Computed values

compound, symmetry, method, remark, top zone-centre optical mode [cm⁻¹]
TaReS3Se, "P3m1, no. 156", r²SCAN+D3(BJ), without LO-TO splitting, 406